compound, space group, case, theory, remark, result
Al3BN2P2, "P-4m2, No. 115", -, DFT-r2SCAN, -, isotropic shear modulus μ (Hill approximation) 104.5 GPa; modulus of elasticity (Hill average) 256.8 GPa; stiffness matrix element C11 322.4 GPa; stiffness matrix element C12 40.21 GPa; stiffness matrix element C13 116.1 GPa
Ag2TiCrS4, P2/m, -, DFT-PBEsol, -, minimum optical phonon frequency ω_min at the Γ point (imaginary modes negative) -63.80 cm^-1
orthorhombic cadmium stannate, -, -, SevenNet-0 (machine-learned potential), -, formation energy from the elements -1.37 eV atom⁻¹
TiPtS2Se2, "P-3m1, No. 164", at 6 GPa, HSE06+D3(BJ), -, minimum optical phonon frequency ω_min at the Γ point (imaginary modes negative) 64.95 cm^-1
Sn6SiO8, F-43m, -, MACE-MPA-0+D3(BJ) (machine-learned potential), -, formation energy from the elements -1.79 eV atom⁻¹
YCoP2, "I-4m2, No. 119", -, DFT-HSE06, -, formation energy from the elements -0.91 eV atom⁻¹
GdGaO3 (gadolinium orthogallate), "R3c, No. 161", -, DFT-r2SCAN, -, volume 11.2 A^3/atom
InGa6As5Sb2, "Imm2, No. 44", at 4.5 GPa, DFT-PBEsol, without LO-TO splitting, highest phonon wavenumber at q = 0 (without LO–TO splitting) 277 cm^-1
Hf4O, Pm-3m, -, MACE-MPA-0 (machine-learned potential), -, polycrystalline longitudinal sound velocity 3.986 km/s; S-wave velocity of the polycrystalline material 2.009 km/s; θ_D^el 256.1 K
InTaF6, "Fm-3m, No. 225", -, DFT-r2SCAN, -, "mean electronic dielectric constant ε_∞ 2.035; n_avg (long-wavelength limit, mean over directions) 1.426; Δn (n_e − n_o) 0.000"
ordered PbHf0.5Ti0.5Se3, "P-1, No. 2", -, DFT-PBEsol, -, compression modulus 32 GPa
CdI2-type nickel dioxide, -, +0.75% uniaxial strain along [1-100], optPBE-vdW, -, volume 10.3 A^3/atom
In2N, R-3m, -, r2SCAN+rVV10, -, density of states N(E) averaged over approximately E_F ± 0.2 eV 0.240 states/eV per atom
In2Al2N3As, "Pm, No. 6", -, PET-MAD-S 1.6 (machine-learned potential), -, volume 15.3 A^3/atom
BaMnSnSb, "Cmcm, No. 63", -, PBEsol+SOC, doubtful: the result may owe much to the strain of another method's geometry, magnetic moment 0.95 μ_B/atom
Au2AgNiIn2, "P-4m2, No. 115", -, DFT (LDA), -, calculated E_g 0.00 eV
ordered HgS0.6Se0.4, "R3m, No. 160", -, PET-MAD-S 1.6 (machine-learned potential), -, minimum optical phonon frequency ω_min at the Γ point (imaginary modes negative) 17.12 cm^-1
Fe2GaGe, Fm-3m, -, PET-OMat-S (machine-learned potential), -, minimum optical phonon frequency ω_min at the Γ point (imaginary modes negative) 185.2 cm^-1
Ta2Ti3Ge, "R-3m, No. 166", -, MACE-MPA-0 (machine-learned potential), -, volume 16.5 A^3/atom
Pd3Se2, "R32, No. 155", -, DFT-PBEsol, -, formation energy from the elements -0.30 eV atom⁻¹
BaGeS2, "Pm, No. 6", -, vdW-DF3-opt2, doubtful: it includes the strain energy of another functional's geometry, formation energy from the elements -1.37 eV atom⁻¹
Na2In3Br5, C2/m, -, DFT-HSE06, -, calculated E_g 2.52 eV
W2Ti, "Cmcm, No. 63", -, MACE-MPA-0 (machine-learned potential), without LO-TO splitting, highest phonon wavenumber at q = 0 (without LO–TO splitting) 267 cm^-1
ordered Cd0.8Zn0.2S0.4Se0.6, "Imm2, No. 44", -, DFT-PBEsol, -, volume 25.4 A^3/atom